B2GP-PLYP-D3(BJ)//ωB97X-D3(BJ) run on dissociative electron capture by MgCl to give Mg + Cl⁻ in the gas phase (remark: not checked against measurements) finished: thermochemical threshold at 0 K = -0.27 eV
ωB97M-V//ωB97X-D3(BJ) run on gas-phase protolysis Ir(EtCp)(cod) + CH3OH → Ir(CH3O)(cod) + EtCpH, EtCpH: 1-ethylcyclopentadiene, cod: 1,5-cyclooctadiene (remark: this method missed its lab check on activation energies; the saddle lies below the separated products; part of the path wasn't followed, so the barrier may be higher) finished: enthalpy of the singlet transition state relative to the separated reactants at 298 K = 112.3 kJ/mol
LAK with a full core hole on r2SCAN geometries run on amorphous In-Ga-Zn oxide (In:Ga:Zn = 4:2:3), O atom (of those within 4 Å) whose 1s level changes most at an O vacancy (charge 0) (remark: such values missed their lab check; a learned potential made the glass; some sites may ionize in a larger cell; some sites include a lasting rearrangement of the glass) finished: O K-edge XAS leading-edge position at a cross section of 0.25 Mb, averaged across 15 absorbing sites, with 1 eV broadening and energies calibrated to the measured ZnO peak = 531.38 eV, lowest O K-edge XAS onset energy among 15 sites (at a cross section of 0.25 Mb, broadened by 1 eV, aligned to the experimental ZnO peak) = 530.77 eV, highest O K-edge XAS onset energy among 15 sites (at a cross section of 0.25 Mb, broadened by 1 eV, aligned to the experimental ZnO peak) = 532.40 eV, site-to-site variation in the oxygen K-edge onset (1σ, 15 sites) = 0.44 eV, O K-edge XAS centroid (528–548 eV, 1 eV broadening, calibrated to the measured ZnO peak, averaged over 15 sites) = 538.43 eV, centre of gravity of the oxygen K-edge X-ray absorption from 528 to 548 eV, with 1 eV broadening and the energy scale set by the measured ZnO peak, smallest of 15 site values = 537.99 eV
r2SCAN+rVV10 run on Hf0.5Zr0.5O2:Ce (Pca2₁, Ce on 6.25% of cation sites), (001) film with εxx = εyy = +2% in the film plane, one Hf15Zr15Ce2O64 SQS supercell, all polar units switched together via the tetragonal phase (remark: the tetragonal structure is no minimum here, so the path may pass by others) finished: mean anion shift relative to the cation sublattice = 0.514 Å, effective charge of an anion over its travel = -1.86 e